Relaxed structures from a DFT study of Ga on Sb's site next to a vacancy of Sb in GaSb (F-43m)

They can include metastable forms and reference structures, such as a clean host or a free molecule. Learned potentials proposed many of the starting structures, and made any amorphous part.

A periodic cell (Ga129Sb126, charge -1), relaxed in HSE06:
255
Lattice="-12.2812 12.2812 12.2812 12.2812 -12.2812 12.2812 12.2812 12.2812 -12.2812" pbc="T T T"
Ga 9.227 9.217 -9.219
Sb 10.758 7.683 -7.675
Ga 9.219 12.285 -6.156
Ga 6.151 15.358 -6.152
Ga 9.237 6.149 -6.137
Ga 15.351 6.141 -6.134
Ga 6.152 9.213 -6.144
Ga 12.293 9.219 -6.144
Sb 10.758 4.604 -4.597
Sb 16.883 4.612 -4.597
Sb 7.666 7.654 -4.608
Sb 13.817 7.681 -4.601
Sb 4.614 10.745 -4.604
Sb 10.74 10.741 -4.609
Sb 7.681 13.816 -4.613
Sb 4.612 16.889 -4.613
Ga 6.119 6.104 -3.077
Ga 12.29 6.143 -3.059
Ga 3.075 9.205 -3.076
Ga 9.207 9.199 -3.071
Ga 6.153 12.281 -3.069
Ga 12.277 12.276 -3.071
Ga 15.358 3.077 -3.05
Ga 18.414 6.143 -3.045
Sb 10.757 1.541 -1.532
Sb 16.898 1.539 -1.527
Sb 7.676 4.594 -1.543
Sb 13.829 4.632 -1.505
Sb 4.602 7.654 -1.55
Sb 10.751 7.679 -1.525
Sb 7.685 10.741 -1.528
Sb 4.605 13.813 -1.541
Sb 10.745 13.814 -1.534
Ga 3.05 6.012 -0.139
Ga 9.228 0.005 0.007
Ga 15.362 0.003 0.003
Ga 6.104 3.06 -0.045
Ga 12.289 3.078 0.006
Ga 18.45 3.077 0.007
Ga 9.209 6.136 -0.002
Ga 6.139 9.196 -0.009
Ga 12.286 9.215 0.023
Ga 3.07 12.274 -0.006
Ga 9.227 12.276 0.017
Ga 6.136 15.354 -0.005
Ga 3.071 18.427 -0.006
Ga -0.009 21.494 0.023
Ga 15.353 6.185 0.054
Sb 10.758 -1.531 1.54
Sb 16.896 -1.534 1.537
Sb 23.003 -1.52 1.518
Sb 7.658 1.535 1.509
Sb 13.824 1.539 1.539
Sb 20.004 1.503 1.484
Sb 1.52 1.553 1.505
Sb -1.486 4.588 1.496
Sb 4.589 4.587 1.507
Sb 10.751 4.613 1.539
Sb 16.894 4.611 1.543
Sb 1.545 7.596 1.461
Sb 7.678 7.673 1.535
Sb -1.532 10.732 1.531
Sb 4.603 10.731 1.525
Sb 1.533 13.811 1.527
Sb 7.664 13.806 1.532
Sb -1.524 16.887 1.526
Sb 4.601 16.886 1.53
Sb 1.538 19.952 1.538
Sb 13.83 7.749 1.615
Sb 10.768 10.755 1.571
Ga 0.005 0 3.037
Ga 18.45 0.019 3.046
Ga 6.129 6.127 3.048
Ga 3.061 9.158 3.019
Ga 3.071 -3.065 3.067
Ga 9.209 -3.061 3.064
Ga 15.362 -3.067 3.074
Ga 6.136 0.001 3.062
Ga 12.292 0.004 3.076
Ga 3.06 3.047 3.052
Ga 9.199 3.07 3.054
Ga 15.358 3.078 3.075
Ga -0.013 6.133 3.05
Ga 12.283 6.158 3.079
Ga -3.076 9.21 3.074
Ga 9.214 9.21 3.078
Ga 0.003 12.269 3.065
Ga 6.131 12.268 3.074
Ga -3.048 15.348 3.061
Ga 3.064 15.347 3.063
Ga 9.18 15.365 3.064
Ga 0.005 18.42 3.073
Ga 6.131 18.424 3.068
Sb 4.601 -4.602 4.607
Sb 10.741 -4.592 4.605
Sb 1.536 -1.524 4.597
Sb 7.673 -1.53 4.603
Sb 13.825 -1.534 4.612
Sb 19.961 -1.534 4.596
Sb -1.535 1.537 4.581
Sb 4.61 1.54 4.603
Sb 10.74 1.537 4.598
Sb 16.899 1.535 4.598
Sb 1.532 4.6 4.589
Sb 7.679 4.611 4.597
Sb 13.818 4.612 4.608
Sb -1.531 7.678 4.601
Sb 4.599 7.66 4.59
Sb 10.768 7.702 4.618
Sb 1.542 10.716 4.578
Sb 7.673 10.742 4.611
Sb -4.604 10.754 4.618
Sb -1.525 13.81 4.606
Sb 4.593 13.811 4.598
Sb 10.699 13.766 4.595
Sb -4.558 16.905 4.588
Sb 1.539 16.885 4.607
Sb 7.653 16.888 4.612
Ga 9.189 -6.119 6.126
Ga 6.137 -3.065 6.139
Ga 12.288 -3.068 6.145
Ga 3.072 0.004 6.134
Ga 9.213 -0.001 6.141
Ga 15.365 0.005 6.141
Ga -0.009 3.069 6.123
Ga 6.148 3.07 6.138
Ga 12.278 3.075 6.136
Ga 3.063 6.126 6.13
Ga -3.085 6.153 6.131
Ga 9.218 6.154 6.136
Ga 0.001 9.208 6.136
Ga 6.128 9.201 6.133
Ga 12.315 9.264 6.138
Ga 3.066 12.262 6.13
Ga 0.007 15.348 6.144
Ga 6.122 15.338 6.147
Ga -6.096 15.385 6.1
Ga 15.383 -6.134 6.171
Ga 15.347 6.152 6.15
Ga -3.068 12.29 6.152
Ga 9.169 12.265 6.207
Sb 10.659 -7.653 7.742
Sb 7.66 -4.599 7.686
Sb 13.815 -4.612 7.677
Sb 4.602 -1.53 7.679
Sb 10.744 -1.539 7.68
Sb 1.526 1.534 7.67
Sb 7.679 1.534 7.678
Sb 13.815 1.535 7.673
Sb -1.542 4.61 7.667
Sb 4.601 4.597 7.672
Sb 10.746 4.61 7.675
Sb -4.622 7.699 7.673
Sb 1.535 7.667 7.67
Sb 7.663 7.665 7.671
Sb 13.816 7.69 7.68
Sb -1.526 10.747 7.676
Sb 4.601 10.739 7.675
Sb 10.748 10.731 7.694
Sb -4.613 13.816 7.679
Sb 1.544 13.815 7.68
Sb 7.654 13.84 7.696
Ga 12.333 -6.197 9.219
Ga 3.066 -3.062 9.219
Ga 9.226 -3.093 9.221
Ga 6.149 -0.008 9.215
Ga 12.281 -0.003 9.214
Ga -3.069 3.07 9.206
Ga 3.071 3.057 9.209
Ga 9.213 3.071 9.212
Ga 15.355 3.074 9.203
Ga -6.139 6.146 9.208
Ga 0.005 6.128 9.206
Ga 6.133 6.13 9.211
Ga 12.277 6.154 9.21
Ga -9.196 9.222 9.207
Ga -3.054 9.2 9.208
Ga 3.069 9.2 9.208
Ga 9.173 9.21 9.22
Ga -6.106 12.242 9.244
Ga 0.007 12.281 9.214
Ga 6.144 12.267 9.214
Ga -3.066 15.342 9.203
Ga 9.261 15.222 9.322
Ga 11.937 12.229 9.562
Sb 13.861 -7.905 10.563
Sb 7.68 -7.681 10.722
Sb 10.763 -4.648 10.74
Sb 13.815 -1.545 10.744
Sb -4.604 4.605 10.741
Sb 1.538 4.594 10.747
Sb 7.676 4.602 10.749
Sb 13.819 4.61 10.736
Sb -7.669 7.68 10.744
Sb -1.524 7.665 10.745
Sb 4.602 7.667 10.749
Sb 10.74 7.683 10.746
Sb 1.544 10.746 10.748
Sb 13.81 10.728 10.736
Sb -7.706 13.776 10.688
Ga 10.714 -10.627 10.784
Sb 4.596 -4.588 10.762
Sb 1.53 -1.529 10.756
Sb 7.68 -1.547 10.756
Sb 4.609 1.528 10.75
Sb 10.74 1.532 10.753
Sb -4.564 10.727 10.764
Sb 7.679 10.758 10.77
Ga 9.353 12.359 12.13
Ga 12.215 -9.308 12.156
Ga 9.212 -6.171 12.285
Ga 6.134 -3.065 12.307
Ga 12.282 -3.098 12.272
Ga 3.07 0.002 12.293
Ga 9.202 -0.005 12.297
Ga 0.002 3.063 12.284
Ga 6.145 3.065 12.286
Ga 12.288 3.071 12.271
Ga -3.073 6.142 12.279
Ga 3.073 6.129 12.282
Ga 9.213 6.143 12.279
Ga -6.135 9.212 12.283
Ga 0.002 9.214 12.277
Ga 6.143 9.213 12.271
Ga -9.232 12.276 12.275
Sb 7.681 -4.609 13.816
Sb 1.534 1.536 13.83
Sb 7.661 1.533 13.844
Sb -1.539 4.6 13.815
Sb 4.613 4.603 13.825
Sb -4.605 7.674 13.819
Sb 1.545 7.681 13.812
Sb 7.68 7.682 13.813
Sb -7.678 10.749 13.807
Sb 4.594 -1.52 13.85
Ga 9.222 -9.207 15.3
Ga 6.159 6.143 15.349
Ga -0.017 6.163 15.334
Ga 6.135 -6.123 15.36
Ga 0.058 -0.021 15.407
Ga 6.111 0.009 15.402
Ga 3.106 3.037 15.357
Ga 3.044 -2.937 15.492
Sb 7.685 -7.676 16.867
Sb 4.595 -4.578 16.905
Sb 1.582 4.637 16.858
Sb 4.617 7.672 16.886
Sb 4.577 1.542 16.977
Sb 1.618 -1.299 17.139
Ga -0.301 3.371 18.163
Ga 6.106 -3.021 18.434
Ga 2.985 0.517 18.951
Sb 4.592 4.534 19.938
Sb 4.57 -1.458 19.976
Ga 3.007 2.667 21.097

A periodic cell (Ga129Sb126, charge -1), relaxed in DD-r2SCAN (6.5% exact exchange):
255
Lattice="-12.2437 12.2437 12.2437 12.2437 -12.2437 12.2437 12.2437 12.2437 -12.2437" pbc="T T T"
Ga 9.197 9.192 -9.191
Sb 10.723 7.662 -7.652
Ga 9.205 6.132 -6.118
Ga 15.302 6.124 -6.115
Ga 6.131 9.187 -6.124
Ga 12.253 9.192 -6.125
Ga 9.189 12.249 -6.136
Sb 10.722 4.592 -4.583
Sb 16.83 4.598 -4.582
Sb 7.638 7.631 -4.593
Sb 13.773 7.659 -4.586
Sb 4.597 10.713 -4.589
Sb 10.704 10.709 -4.595
Sb 7.655 13.775 -4.598
Sb 4.595 16.839 -4.598
Ga 6.095 6.084 -3.067
Ga 9.175 9.171 -3.061
Ga 6.131 12.245 -3.059
Ga 12.236 12.24 -3.062
Ga 15.309 3.069 -3.04
Ga 12.25 6.126 -3.049
Ga 18.357 6.123 -3.035
Sb 10.721 1.538 -1.527
Sb 16.844 1.535 -1.522
Sb 7.649 4.581 -1.537
Sb 13.784 4.619 -1.5
Sb 4.584 7.631 -1.544
Sb 10.715 7.656 -1.52
Sb 7.658 10.709 -1.523
Sb 4.589 13.773 -1.534
Sb 10.709 13.774 -1.528
Ga 3.035 5.994 -0.137
Ga 9.196 0.005 0.007
Ga 15.312 0.004 0.004
Ga 6.08 3.052 -0.047
Ga 12.249 3.07 0.007
Ga 18.391 3.069 0.007
Ga 9.178 6.119 -0.001
Ga 6.117 9.169 -0.009
Ga 12.246 9.188 0.022
Ga 3.058 12.238 -0.005
Ga 9.195 12.24 0.017
Ga 6.117 15.309 -0.003
Ga 3.059 18.373 -0.005
Ga -0.011 21.433 0.021
Ga 15.305 6.167 0.054
Sb 10.723 -1.525 1.537
Sb 16.842 -1.528 1.533
Sb 22.931 -1.511 1.512
Sb 7.63 1.531 1.504
Sb 13.779 1.535 1.535
Sb 19.943 1.501 1.478
Sb 1.509 1.551 1.497
Sb -1.485 4.574 1.491
Sb 4.571 4.574 1.503
Sb 10.715 4.6 1.535
Sb 16.84 4.598 1.539
Sb 1.537 7.575 1.458
Sb 7.651 7.651 1.531
Sb -1.529 10.701 1.528
Sb 4.586 10.7 1.522
Sb 1.526 13.77 1.524
Sb 7.64 13.766 1.53
Sb -1.522 16.837 1.522
Sb 4.584 16.836 1.527
Sb 1.531 19.895 1.532
Sb 13.784 7.725 1.609
Sb 10.731 10.723 1.565
Ga 0.004 0.002 3.028
Ga 18.393 0.019 3.035
Ga 3.046 3.039 3.042
Ga 9.168 3.062 3.045
Ga -0.015 6.114 3.041
Ga 6.108 6.109 3.039
Ga 3.05 9.132 3.011
Ga 3.059 -3.054 3.058
Ga 9.178 -3.052 3.056
Ga 15.314 -3.057 3.066
Ga 6.114 0.002 3.054
Ga 12.252 0.004 3.068
Ga 15.309 3.07 3.067
Ga 12.243 6.14 3.071
Ga 9.182 9.183 3.07
Ga 0 12.234 3.057
Ga 6.111 12.232 3.066
Ga -3.042 15.303 3.053
Ga 3.053 15.302 3.056
Ga 9.154 15.319 3.059
Ga 0.002 18.366 3.063
Ga 6.111 18.369 3.06
Sb 4.585 -4.587 4.593
Sb 10.707 -4.578 4.593
Sb 16.844 -4.594 4.592
Sb 1.529 -1.518 4.583
Sb 7.647 -1.525 4.589
Sb 13.781 -1.529 4.599
Sb 19.899 -1.528 4.583
Sb -1.533 1.533 4.568
Sb 4.593 1.537 4.589
Sb 10.705 1.533 4.585
Sb 16.846 1.531 4.583
Sb 1.525 4.587 4.575
Sb 7.652 4.598 4.583
Sb 13.773 4.599 4.595
Sb 4.582 7.638 4.578
Sb -1.529 7.655 4.588
Sb 10.732 7.681 4.605
Sb -4.593 10.723 4.604
Sb 1.534 10.685 4.565
Sb 7.648 10.712 4.598
Sb 10.67 13.728 4.588
Sb -1.523 13.769 4.593
Sb 4.578 13.77 4.586
Sb 1.531 16.835 4.594
Sb 7.628 16.837 4.6
Sb -4.549 16.853 4.577
Ga 9.163 -6.106 6.111
Ga 6.117 -3.056 6.121
Ga 12.249 -3.059 6.129
Ga 3.06 0.005 6.116
Ga 9.182 0 6.123
Ga 15.316 0.006 6.122
Ga -0.012 3.062 6.105
Ga 6.126 3.062 6.12
Ga 12.238 3.067 6.118
Ga 18.373 3.068 6.111
Ga -3.078 6.136 6.113
Ga 3.051 6.109 6.112
Ga 9.187 6.136 6.118
Ga 15.297 6.135 6.132
Ga -0.002 9.181 6.118
Ga 6.107 9.174 6.116
Ga 12.272 9.237 6.124
Ga 3.055 12.226 6.112
Ga -3.062 12.254 6.135
Ga -6.084 15.34 6.086
Ga 0.005 15.303 6.126
Ga 6.104 15.291 6.132
Ga 15.336 -6.116 6.154
Ga 9.141 12.23 6.188
Sb 1.519 1.531 7.647
Sb 13.771 1.531 7.65
Sb -1.54 4.598 7.645
Sb 4.585 4.585 7.65
Sb 1.528 7.646 7.648
Sb 7.639 7.645 7.649
Sb 10.631 -7.638 7.722
Sb 7.637 -4.587 7.663
Sb 13.77 -4.599 7.655
Sb 4.587 -1.526 7.656
Sb 10.709 -1.533 7.657
Sb 7.653 1.531 7.655
Sb 10.71 4.597 7.652
Sb -4.611 7.678 7.651
Sb 13.771 7.669 7.658
Sb -1.524 10.716 7.653
Sb 4.585 10.708 7.653
Sb 10.717 10.708 7.675
Sb -4.603 13.775 7.656
Sb 1.537 13.774 7.657
Sb 7.634 13.8 7.678
Ga 12.291 -6.177 9.194
Ga 3.055 -3.052 9.192
Ga 9.196 -3.082 9.194
Ga 15.306 -3.066 9.178
Ga 6.127 -0.007 9.188
Ga 12.241 -0.001 9.187
Ga 3.059 3.049 9.181
Ga -3.062 3.062 9.179
Ga 9.182 3.063 9.184
Ga 15.306 3.066 9.176
Ga -6.124 6.13 9.181
Ga 0.002 6.111 9.179
Ga 6.113 6.114 9.184
Ga 12.237 6.136 9.183
Ga -9.173 9.199 9.179
Ga -3.049 9.175 9.181
Ga 3.057 9.174 9.181
Ga 9.146 9.186 9.193
Ga -6.094 12.209 9.218
Ga 0.004 12.245 9.188
Ga 6.124 12.232 9.187
Ga -3.06 15.297 9.176
Ga 9.239 15.173 9.303
Ga 11.903 12.207 9.53
Sb 13.811 -7.881 10.533
Sb -7.693 13.743 10.65
Ga 10.681 -10.6 10.75
Sb 7.657 -7.658 10.691
Sb 4.581 -4.573 10.729
Sb 10.728 -4.631 10.709
Sb 1.523 -1.524 10.723
Sb 7.654 -1.54 10.724
Sb 13.771 -1.539 10.712
Sb 4.592 1.525 10.718
Sb 10.705 1.529 10.721
Sb -4.593 4.593 10.71
Sb 1.531 4.582 10.715
Sb 7.65 4.59 10.717
Sb 13.775 4.597 10.704
Sb -1.522 7.644 10.713
Sb 4.587 7.646 10.717
Sb -7.65 7.66 10.711
Sb 10.706 7.662 10.714
Sb -4.556 10.697 10.731
Sb 1.537 10.713 10.716
Sb 7.656 10.729 10.738
Sb 13.762 10.706 10.7
Ga 12.165 -9.283 12.115
Ga 9.326 12.327 12.089
Ga 9.181 -6.151 12.249
Ga 12.242 -3.086 12.236
Ga 0 3.055 12.247
Ga 6.123 3.057 12.25
Ga 12.248 3.063 12.235
Ga -3.066 6.124 12.243
Ga 3.062 6.112 12.246
Ga 9.183 6.127 12.243
Ga -6.12 9.186 12.247
Ga 0 9.186 12.242
Ga 6.123 9.187 12.234
Ga -9.205 12.243 12.237
Ga 6.113 -3.054 12.269
Ga 3.058 0.004 12.256
Ga 9.171 -0.003 12.261
Sb 7.655 -4.593 13.775
Sb 4.578 -1.514 13.809
Sb 1.527 1.533 13.789
Sb 7.634 1.53 13.803
Sb -1.536 4.587 13.775
Sb 4.597 4.591 13.783
Sb -4.594 7.652 13.777
Sb 1.538 7.657 13.773
Sb 7.654 7.66 13.771
Sb -7.658 10.718 13.765
Ga 9.192 -9.177 15.254
Ga 6.114 -6.104 15.314
Ga 9.175 -3.06 15.309
Ga 3.094 3.031 15.313
Ga -0.019 6.143 15.291
Ga 6.138 6.125 15.303
Ga 3.033 -2.93 15.442
Ga 0.051 -0.018 15.359
Ga 6.089 0.011 15.357
Sb 7.66 -7.651 16.817
Sb 1.574 4.62 16.813
Sb 4.579 -4.564 16.854
Sb 4.558 1.538 16.928
Sb 1.604 -1.301 17.08
Ga -0.28 3.343 18.129
Ga 6.083 -3.01 18.379
Ga 2.958 0.506 18.88
Sb 4.55 -1.449 19.914
Sb 4.568 4.517 19.885
Ga 2.97 2.649 21.021

A periodic cell (Ga129Sb126, net moment 1 μB), relaxed in r2SCAN:
255
Lattice="-12.2643 12.2643 12.2643 12.2643 -12.2643 12.2643 12.2643 12.2643 -12.2643" pbc="T T T"
Sb 10.724 10.726 -10.722
Ga 9.184 9.193 -9.183
Ga 9.196 15.328 -9.193
Sb 13.797 10.726 -7.669
Sb 10.731 13.794 -7.665
Ga 9.178 6.142 -6.125
Ga 12.259 9.189 -6.14
Ga 9.194 12.261 -6.132
Sb 10.723 4.608 -4.604
Sb 16.863 4.603 -4.604
Sb 7.639 7.684 -4.587
Sb 13.797 7.657 -4.61
Sb 10.729 10.724 -4.604
Sb 7.662 13.794 -4.605
Sb 4.595 16.852 -4.595
Ga 3.062 3.077 -3.062
Ga 9.152 3.118 -3.066
Ga 15.327 3.071 -3.073
Ga 12.257 6.136 -3.07
Ga 9.19 9.205 -3.061
Ga 15.325 9.199 -3.078
Ga 6.126 12.252 -3.084
Ga 12.261 12.256 -3.069
Ga 3.068 15.313 -3.054
Ga 9.192 15.323 -3.065
Ga 6.123 18.39 -3.064
Ga 6.005 6.265 -3.042
Sb 4.374 7.905 -1.605
Sb 4.593 1.543 -1.526
Sb 16.864 1.536 -1.538
Sb 10.703 1.563 -1.542
Sb 1.531 4.613 -1.529
Sb 13.792 4.602 -1.537
Sb 19.925 4.598 -1.54
Sb 7.593 4.676 -1.543
Sb 10.725 7.666 -1.533
Sb 7.655 10.733 -1.532
Sb 13.796 10.727 -1.531
Sb 4.617 13.781 -1.533
Sb 10.728 13.788 -1.535
Sb 1.528 16.811 -1.495
Sb 4.59 19.922 -1.532
Sb 1.533 22.992 -1.521
Ga 3.085 6.183 -0.051
Ga 3.072 0.001 0.008
Ga 9.194 0.011 -0.005
Ga 15.33 0.004 -0.004
Ga 0.007 3.07 0.001
Ga 6.128 3.087 -0.002
Ga 12.256 3.071 -0.005
Ga 18.394 3.066 0.001
Ga 9.182 6.14 -0.001
Ga 15.325 6.137 -0.009
Ga 6.083 9.201 -0.033
Ga 12.26 9.192 0.005
Ga 9.189 12.262 0.004
Ga 6.128 15.346 0.01
Ga 3.067 18.369 0.001
Ga 0 21.452 0.014
Ga 0.061 15.201 0.068
Ga 3.105 12.604 0.308
Sb 4.606 -1.535 1.542
Sb 10.731 -1.524 1.525
Sb 1.536 1.535 1.537
Sb 7.662 1.543 1.531
Sb 13.791 1.535 1.526
Sb 19.938 1.533 1.525
Sb -1.529 4.598 1.539
Sb 4.591 4.632 1.515
Sb 10.723 4.602 1.531
Sb 16.856 4.604 1.523
Sb 7.638 7.678 1.514
Sb 13.794 7.655 1.542
Sb 10.729 10.728 1.535
Sb 4.607 10.759 1.522
Sb 7.663 13.798 1.538
Sb 1.532 19.908 1.537
Sb 1.579 7.66 1.573
Sb -1.566 10.787 1.608
Ga 1.442 13.812 1.573
Sb 4.59 16.848 1.558
Ga 2.976 15.199 2.916
Ga 0.076 12.386 2.996
Ga 15.318 -3.052 3.067
Ga 0 -0.002 3.066
Ga 6.147 0.002 3.076
Ga 12.273 -0.008 3.066
Ga 18.405 -0.001 3.053
Ga 3.072 3.083 3.055
Ga 9.202 3.064 3.07
Ga 15.325 3.071 3.053
Ga -0.015 6.128 3.093
Ga 6.132 6.141 3.064
Ga 12.264 6.112 3.08
Ga 18.384 6.123 3.071
Ga 9.184 9.194 3.059
Ga 15.328 9.196 3.067
Ga 3.078 9.267 3.096
Ga 6.13 12.279 3.095
Ga 12.262 12.263 3.068
Ga -3.057 15.336 3.072
Ga -0.005 18.356 3.062
Ga 6.13 18.392 3.057
Ga 3.064 21.453 3.062
Sb 16.852 -4.586 4.6
Sb 7.689 -1.533 4.616
Sb 13.796 -1.529 4.612
Sb 19.904 -1.534 4.618
Sb 4.606 1.54 4.596
Sb 10.741 1.525 4.602
Sb 16.879 1.549 4.563
Sb -4.6 4.601 4.601
Sb 1.542 4.598 4.61
Sb 7.667 4.598 4.601
Sb 13.796 4.569 4.622
Sb -1.537 7.67 4.62
Sb 4.6 7.675 4.599
Sb 10.726 7.654 4.601
Sb 16.855 7.66 4.604
Sb -4.611 10.74 4.614
Sb 7.673 10.729 4.61
Sb 13.797 10.728 4.603
Sb 1.508 10.772 4.596
Sb -1.537 13.782 4.6
Sb 4.583 13.825 4.588
Sb 1.563 16.816 4.558
Sb 7.664 16.862 4.598
Sb -1.537 19.914 4.593
Sb 4.599 19.923 4.597
Ga 6.131 -3.066 6.124
Ga 12.227 -3.099 6.098
Ga 3.065 0.003 6.122
Ga 15.364 0.035 6.104
Ga -0.004 3.062 6.136
Ga 6.15 3.058 6.141
Ga 18.393 3.065 6.129
Ga -3.073 6.127 6.144
Ga 3.076 6.139 6.139
Ga 9.21 6.11 6.146
Ga 15.327 6.12 6.139
Ga 0.003 9.218 6.136
Ga 6.137 9.196 6.141
Ga 12.26 9.189 6.133
Ga -3.079 12.284 6.143
Ga 3.068 12.279 6.122
Ga 9.205 12.267 6.139
Ga -0.01 15.341 6.109
Ga 6.127 15.329 6.127
Ga 3.052 18.376 6.108
Ga 15.321 -6.082 6.164
Ga 18.348 -3.056 6.167
Ga 9.242 -0.008 6.162
Ga 12.276 3.012 6.174
Sb 10.733 -7.656 7.66
Sb 16.845 -7.632 7.679
Sb 7.669 -4.598 7.656
Sb 13.788 -4.51 7.696
Sb 4.598 -1.531 7.657
Sb 10.813 -1.54 7.697
Sb 16.787 -1.516 7.701
Sb 1.534 1.529 7.665
Sb 7.691 1.516 7.679
Sb 13.824 1.459 7.711
Sb -1.534 4.595 7.67
Sb 4.611 4.59 7.669
Sb 10.751 4.563 7.689
Sb -4.604 7.666 7.671
Sb 1.536 7.668 7.668
Sb 7.679 7.65 7.674
Sb 13.793 7.652 7.673
Sb -7.672 10.734 7.671
Sb -1.54 10.742 7.669
Sb 4.602 10.735 7.665
Sb 10.739 10.727 7.673
Sb -4.62 13.814 7.676
Sb 1.527 13.808 7.658
Sb 7.671 13.801 7.667
Ga 9.207 -9.192 9.196
Ga 6.13 -6.125 9.191
Ga 12.295 -6.125 9.167
Ga 9.194 -3.034 9.164
Ga 6.134 -0.006 9.196
Ga 9.328 2.93 9.234
Ga 3.069 3.062 9.199
Ga -0.002 6.131 9.199
Ga 6.177 6.086 9.207
Ga 12.279 6.102 9.222
Ga -3.072 9.203 9.201
Ga 3.077 9.194 9.199
Ga 9.206 9.191 9.205
Ga 15.323 9.192 9.201
Ga -6.143 12.271 9.205
Ga -0.01 12.286 9.195
Ga 6.137 12.267 9.197
Ga 14.847 -2.575 9.294
Ga 12.718 -0.447 9.305
Sb 10.74 -10.728 10.73
Sb 4.595 -4.594 10.724
Sb 10.701 -4.622 10.686
Sb 7.665 -1.537 10.731
Sb 10.969 1.319 10.694
Sb 4.604 1.53 10.733
Sb 7.739 4.522 10.727
Sb -4.597 4.599 10.73
Sb 1.536 4.596 10.73
Sb 4.625 7.641 10.725
Sb 10.74 7.648 10.741
Sb -1.533 7.668 10.729
Sb -4.605 10.736 10.732
Sb 1.532 10.737 10.725
Sb 7.671 10.727 10.733
Ga 9.238 0.003 12.213
Ga 9.179 -6.146 12.284
Ga 6.125 -3.063 12.26
Ga 3.064 0.003 12.266
Ga -0.004 3.058 12.258
Ga 6.148 3.056 12.266
Ga -3.067 6.133 12.263
Ga 3.071 6.131 12.261
Ga 9.201 6.113 12.271
Ga -6.141 9.195 12.258
Ga 0 9.202 12.26
Ga 6.132 9.195 12.262
Ga 9.207 12.265 12.26
Ga 11.99 -3.302 12.533
Sb 7.647 -4.602 13.802
Sb 4.598 -1.531 13.8
Sb 1.534 1.54 13.805
Sb 7.699 1.526 13.781
Sb -1.532 4.592 13.789
Sb 4.607 4.598 13.794
Sb 10.75 4.553 13.767
Sb -4.605 7.667 13.788
Sb 1.537 7.668 13.79
Sb 7.665 7.658 13.798
Sb 4.598 10.73 13.792
Ga 6.144 0.008 15.317
Ga -3.067 3.066 15.331
Ga 3.065 3.083 15.342
Ga 0.001 6.126 15.313
Ga 6.125 6.138 15.336
Ga -3.074 9.203 15.311
Ga 9.169 -3.087 15.355
Sb -1.549 7.652 16.822
Sb -1.528 1.536 16.866
Sb 4.605 1.543 16.861
Sb 1.533 4.628 16.881
Sb 7.658 4.603 16.864
Ga 6.12 -3.071 18.404
Ga 3.069 0.004 18.391
Ga 0.004 3.073 18.396
Ga 6.12 3.089 18.406
Ga -3.066 6.134 18.382
Sb 1.539 1.538 19.929
Ga 0.011 0.001 21.465
